Simulation summary

amorphous SiO2 surface at a coverage of 4.1 OH per nm², C atom (in C3H7AlO; bonded to H, O and 2 C) of the adsorbed product of the step O-H* + O-AlMe(OiPr)* → (O)2Al(OiPr)* + CH4 (earlier: AlMe2(OiPr) monomer binds at O-H and loses Me as CH4), coverage 0.69 per nm²
functional: r2SCAN on r2SCAN+rVV10 geometries
remark: one small patch, and a learned potential made the glass; the surface is metastable, as it has a lower form; the product may have lower forms
Bader charge on C in the ground state: 0.53 e
Bader charge on core-ionised C, counting the hole's positive charge: -0.54 e
Bader electrons gained by the adsorbate upon core-hole creation (overestimates the charge transfer): 0.09

gaseous W(CO)3(N2), name: tricarbonyl(dinitrogen)tungsten
functional: ωB97M-V without VV10//ωB97X-D3(BJ)
remark: not checked against measurements
electronic contribution to the mean static polarizability: 17.1 Å^3

gas-phase dissociative ionization e⁻ + GaH2(SiMe3) → GaH(SiMe3) + H⁺ + 2 e⁻
functional: ωB97M-V//ωB97X-D3(BJ)
remark: not checked against measurements
0 K thermochemical threshold energy: 16.75 eV

gas-phase abstraction from ZnCl2 by CH3 to form ZnCl and CH3Cl
functional: ωB97X-D3(BJ)
molar reaction entropy ΔrS at T = 298 K and p = 1 bar: 8.8 J/(mol K)
change in zero-point energy on reaction: 17.7 kJ/mol

polar orthorhombic (Pca21) Hf0.5Zr0.5O2 with Yb on 6.25% of the cation sites and compensating vacancies on 1.56% of the O sites, stress-free, one quasi-random Hf15Zr15Yb2O63 cell, uniform polarization reversal through the tetragonal structure
functional: DFT-LDA
remark: not checked against measurements
switching barrier Eb: 39.2 meV per formula unit
energy of the switched state referenced to the as-built state, dopants staying on the same sites: 10.8 meV per formula unit
Ps along c (ΔP/2): 51.8 μC/cm²

gas-phase dissociation HfF4(NH3)⁺ (in loosely held pieces) → HfF3(NH3) + F⁺
functional: ωB97M-V//ωB97X-D3(BJ)
remark: not checked against measurements
dissociation energy at 0 K: 13.96 eV

ZnSe (F-43m), Fe on Zn's site at the intrinsic stacking fault on (111), charge +1
functional: r2SCAN meta-GGA
magnetic moment of the iron atom on the lattice site closest to the fault: 3.78 μB
m_Fe away from the fault (bulk-like site): 3.77 μB

OH-terminated amorphous Ta2O5 (4.7 OH nm⁻²), band of the O-H stretch of OH bonded to Ta (3 modes per cell), 1.3 nm² cell
functional: r2SCAN+rVV10
remark: such values missed their lab check in r2SCAN+rVV10; one small patch, and a learned potential made the glass
harmonic wave number of the lowest-energy mode in the band: 3818 cm-1
highest harmonic frequency in the band: 3843 cm-1